Formula	Space group	Case	Method	Remark	E_surf [J/m^2]
NaH	Fm-3m	(001) surface, 11.9 Å film	PET-OMAD-S (machine-learned potential)	-	0.22
cubic ScHfIrPd intermetallic	F-43m	(1 1 0) face, 4.6 Å film	r²SCAN	-	1.48
orthorhombic Y6Rh5Pd intermetallic	Cmmm	(0 1 0) face, 7.2 Å film	HISS	doubtful: it includes the strain energy of another functional's geometry	1.39
tetragonal TaRh4Al5 intermetallic	P4/mmm	(1 1 0) face, 6.2 Å film	optB88-vdW	doubtful: it includes the strain energy of another functional's geometry	2.00
tetragonal Zn3SSe2	I-4m2	(1 0 0) face, 5.9 Å film	HISS+SOC	doubtful: it includes the strain energy of another functional's geometry	0.48
trigonal HfPd3Al2 intermetallic	P-3m1	(10-10) face, 7.7 Å film	N12	doubtful: it includes the strain energy of another functional's geometry	1.82
alpha-YSF	-	(1 0 0) face, 14.9 Å film	SG4	doubtful: it includes the strain energy of another functional's geometry	0.80
tetragonal Rb2NbO3F	I4mm	(1 0 0) face, 10.0 Å film	SevenNet-0 (machine-learned potential)	-	0.51
W4Pt5Cu	P4/mmm	(110) surface, 7.7 Å film	r2SCAN+SOC	doubtful: it includes the strain energy of another functional's geometry	2.70
tetragonal LiAlTe2 (lithium aluminum telluride)	I-42d	(1 1 0) face, 20.2 Å film	LAK	doubtful: it includes the strain energy of another functional's geometry	0.42
hexagonal Zr2TiAl3 intermetallic	P63/mmc	(10-10) face, 14.0 Å film	BEEF-vdW	doubtful: it includes the strain energy of another functional's geometry	1.72
hexagonal Yb3AuIn3Ge2 (ytterbium gold indium germanide)	P-62m	(10-10) face, 12.6 Å film	GAM	doubtful: it includes the strain energy of another functional's geometry	0.65
tetragonal Rh5Pt2 intermetallic	I4/mmm	(1 0 0) face, 5.4 Å film	r²SCAN	doubtful: the cells may differ in a second way, such as a distortion that only some of them made, so their differences needn't come from the stated change	2.33
Ti3Ru2Cu	P4/mmm	(110) surface, 8.6 Å film	vdW-DF3-opt2	doubtful: it includes the strain energy of another functional's geometry	2.43
GeTe2	C2/c	(001) surface, 17.2 Å film	AM05	doubtful: it includes the strain energy of another functional's geometry	0.31
ZrIr	Cmcm	(001) surface, 4.3 Å film	PET-MAD-S 1.6 (machine-learned potential)	-	2.01
triclinic CuNbO3 (copper niobium oxide)	P-1	(0 1 0) face, 13.5 Å film	r²SCAN	-	0.73
triclinic Pd8GaTe2 (palladium gallium telluride)	P-1	(0 0 1) face, 12.7 Å film	GGA-PBEsol	doubtful: the cells may differ in a second way, such as a distortion that only some of them made, so their differences needn't come from the stated change	0.95
tetragonal MoRu2Si (molybdenum ruthenium silicide)	P4/mmm	(1 1 0) face, 6.0 Å film	HSE06	doubtful: it includes the strain energy of another functional's geometry	2.77
hexagonal Ti3Co2Ga3 intermetallic	P-62m	(10-10) face, 17.1 Å film	GGA-PBEsol	-	2.51
rhombohedral Ca4RhAg3 intermetallic	R-3m	(10-10) face, 4.4 Å film	GGA-PBEsol	-	0.75
orthorhombic Mg3Ir2Cu intermetallic	Cmmm	(1 0 0) face, 4.3 Å film	GGA-PBEsol	-	1.34
tetragonal PtAu4Ag4 intermetallic	I4/mmm	(0 0 1) face, 4.1 Å film	r²SCAN	-	1.13
rhombohedral LaPt4Zn2Al intermetallic	R-3m	(10-10) face, 4.9 Å film	HSE06	doubtful: it includes the strain energy of another functional's geometry	1.33
tetragonal SrLaSi4 (strontium lanthanum silicide)	I-4m2	(1 0 0) face, 4.4 Å film	GGA-PBEsol	-	1.09
hexagonal SrGa5 intermetallic	P6/mmm	(11-20) face, 11.4 Å film	r2SCAN+SOC	doubtful: it includes the strain energy of another functional's geometry	0.66
cubic CeO (cerium oxide)	Fm-3m	(0 0 1) face, 9.8 Å film	HSE06	doubtful: it includes the strain energy of another functional's geometry	1.12
tetragonal ordered Zr0.6Ti0.4N	I4/mmm	(0 0 1) face, 11.1 Å film	HSE03	doubtful: it includes the strain energy of another functional's geometry	1.20
monoclinic HfSnSe2Te2	C2/m	(1 0 0) face, 12.4 Å film	r2SCAN-L	-	0.03
monoclinic Ga5NPAs3	Cm	(0 1 0) face, 3.8 Å film	PET-OMat-S+D3(BJ) (machine-learned potential)	-	0.66
tetragonal MgZn2WN4 (magnesium zinc tungsten nitride)	I-42m	(1 0 0) face, 9.4 Å film	N12	doubtful: it includes the strain energy of another functional's geometry	2.14
Tl2ZnSiTe4	I-42m	(100) surface, 4.2 Å film	GGA-PBEsol	-	0.25